Calculated properties

At the r2SCAN level, GaSnSbO6 (P42nm) shows an enthalpy of formation of -1.8 eV/atom.